Simulation summary

Calculations on CH3OH adsorbed on Mo(110) precovered with 1.7 PhEt per nm² (1.75 nm² cell, PhEt: ethylbenzene) with optB88-vdW//rev-vdW-DF2 (remark: the same calculation in rev-vdW-DF2 missed its lab check on clean surfaces; the search may have missed a lower arrangement of the layer) yield an adsorption energy (negative values indicate binding) of -0.67 eV.
With r²SCAN+rVV10, we obtain for ZrCl4 adsorbed on hydroxylated β-Ga2O3(010), with 5.8 terminal OH and 5.8 bridging OH per nm² (coverage 0.73 per nm², intact) (remark: not checked against measurements; partly dissociated, with a bond stretched by over 18%; at best metastable, as a reacted form is lower in r2SCAN+rVV10) an E_ads (negative for stable adsorption) of -2.50 eV.
Calculations on HCl adsorbed on Rh(111) precovered with 6.0 I per nm² (1.01 nm² cell) with rev-vdW-DF2 (remark: this method missed its lab check on clean surfaces) yield an adsorption energy (negative values indicate binding) of -0.40 eV.
Calculations on Si(100)-(2×1) with one Cl on each dimer atom and adsorbed MoCl5 (0.85 intact molecules per nm²) with rev-vdW-DF2//r²SCAN+rVV10 (remark: not checked against measurements) yield an E_ads (negative for stable adsorption) of -0.35 eV.
With r²SCAN+rVV10, we obtain for AlMe2Cl adsorbed on TiN(111), with a full layer of O in the places of the next N (1.08 intact molecules per nm²) (remark: not checked against measurements; partly dissociated, with a bond stretched by over 18%; an idealized termination; counts from the monomer, though the vapour can be largely dimers; a bond of the surface opens) an E_ads (negative for stable adsorption) of -1.55 eV.
With r²SCAN+rVV10, we obtain for SiMe2(NMe2)2 adsorbed on bare Co(0001) (1.19 intact molecules per nm²) (remark: this method missed its lab check) an E_ads (negative for stable adsorption) of -1.42 eV.
Calculations on MeSO3H adsorbed on amorphous Si3N4 with 4.3 NH2 and 4.3 NH per nm² (coverage 0.86 per nm², intact) with ωB97M-V//r²SCAN+rVV10 (remark: not checked against measurements; one small patch, and a learned potential made the glass; the surface is metastable, as it has a lower form; at best metastable, as a reacted form is lower in r2SCAN+rVV10) yield an E_ads (negative for stable adsorption) of -0.72 eV.
With HSE06-D3//r²SCAN+rVV10, we obtain for thiophene adsorbed on hydroxylated monoclinic HfO2(-111), with 2.3 terminal OH and 2.3 bridging OH per nm² (0.76 intact molecules per nm²) (remark: not checked against measurements) an E_ads (negative for stable adsorption) of -0.99 eV.
Calculations on NO adsorbate on the aluminum-terminated (001) face of θ-CuAl2 with rev-vdW-DF2 (remark: this method missed its lab check; some starts fell apart, so it may be short-lived) yield an adsorption energy (negative values indicate binding) of -3.35 eV and a formation energy E_f with respect to gaseous NH3, H2O and H2 of 0.86 eV.
With r²SCAN+rVV10, we obtain for SiH(NMe2)3 adsorbed on Ir(111), with a quarter layer of O in fcc hollows (2×2) (coverage 0.98 per nm², intact) (remark: not checked against measurements; at best metastable, as a reacted form is lower in r2SCAN+rVV10) an E_ads (negative for stable adsorption) of -2.11 eV.
With r²SCAN+rVV10, we obtain for 1,2,4-triazole adsorbed on Si0.5Ge0.5(100)-(2×1), with one H on each dimer atom (0.82 intact molecules per nm²) (remark: not checked against measurements; one random arrangement of the alloy) an E_ads (negative for stable adsorption) of -0.30 eV.
With r²SCAN+rVV10, we obtain for 2,2,6,6-tetramethyl-3,5-heptanedione (enol) adsorbed on amorphous SiO2 with 4.1 OH per nm² (coverage 0.34 per nm², intact) (remark: this method missed its lab check; one small patch, and a learned potential made the glass; the surface is metastable, as it has a lower form) an E_ads (negative for stable adsorption) of -1.27 eV.
Calculations on HF adsorbed on hydroxylated bixbyite Y2O3(111), with 3.1 bridging OH per nm² (coverage 0.52 per nm², intact) with rev-vdW-DF2//r²SCAN+rVV10 (remark: not checked against measurements; at best metastable, as a reacted form is lower in r2SCAN+rVV10; a bond of the surface opens) yield an E_ads (negative for stable adsorption) of -0.52 eV.
With ωB97M-V//r²SCAN+rVV10, we obtain for atomic F adsorbed on hydroxylated monoclinic ZrO2(-111), with 2.3 terminal OH, 2.3 bridging OH and 2.3 H2O per nm² (coverage 0.75 per nm²) (remark: not checked against measurements) an E_ads (negative for stable adsorption) of -2.30 eV and a binding energy relative to ½ F2 (negative = more stable than ½ F2) of -1.49 eV.
With HSE06-D3//r²SCAN+rVV10, we obtain for aniline adsorbed on fluorinated anatase TiO2(101), with 5.2 terminal F and 5.2 bridging F per nm² (0.86 intact molecules per nm²) (remark: not checked against measurements; the program warned about an electronic state; the gap nearly closes, so it's sensitive to the cell and method) an E_ads (negative for stable adsorption) of -0.73 eV.
Calculations on InMe3 adsorbed on bare C54-TiSi2(001) (0.64 intact molecules per nm²) with r²SCAN+rVV10 (remark: not checked against measurements; the thin slab distorts; the surface is metastable, as it has a lower form; at best metastable, as a reacted form is lower in r2SCAN+rVV10) yield an E_ads (negative for stable adsorption) of -1.76 eV.